According to DFT-HSE06, LiO2Ta [P63/mmc, hexagonal] has an average electron effective mass of 1.74 m_e.
According to DFT-PBEsol, HgS3Se2Zn4 [Imm2, orthorhombic] has an average electron effective mass of 0.10 m_e.
At the DFT-r2SCAN level, NbO10V3 [P1, triclinic] (remark: doubtful) shows an average electron effective mass of 2.07 m_e.
At the r2SCAN+rVV10 level, a 2D form of MgMn2O8 [P-3m1, trigonal] (3-layer) (remark: doubtful) shows an average electron effective mass of 3.72 m_e.
According to HSE06+D3, AsCoO4 [C2/m, monoclinic] has an average electron effective mass of 1.10 m_e.
At the r2SCAN+D3(BJ) level, I2OTa [C2/m, monoclinic] shows an average electron effective mass of 0.83 m_e.
At the DFT-r2SCAN level, a sheet of GaAlS3 [Cmc21] (1 layer) shows an average electron effective mass of 0.34 m_e.
According to r2SCAN+D3(BJ)+SOC, a 2D form of Se2Te [C2, monoclinic] (2-layer) has an average electron effective mass of 0.57 m_e.
According to DFT-PBEsol, SrPb4Se5 [Immm] (remark: doubtful) has an average electron effective mass of 0.28 m_e.
According to DFT-PBEsol, BeCd2Te4Zn [Cm, monoclinic] has an average electron effective mass of 0.10 m_e.
According to HISS, AlAs4BGa2 [Cm, monoclinic] has an average electron effective mass of 0.30 m_e.
At the DFT-r2SCAN level, BeCdP4SiSn [I-4, tetragonal] shows an average electron effective mass of 0.31 m_e.
According to DFT (LDA), O8PbSn5 [P-1, triclinic] (remark: doubtful) has an average electron effective mass of 0.65 m_e.
At the SCAN level, Br2Cl4Cs2Ge [I4/mmm, tetragonal] shows an average electron effective mass of 0.56 m_e.
At the DFT-r2SCAN level, O6Si2Ti [Cc, monoclinic] shows an average electron effective mass of 6.42 m_e.
According to DFT-PBEsol, Cd2ORb2SSe [P-1, triclinic] has an average electron effective mass of 0.21 m_e.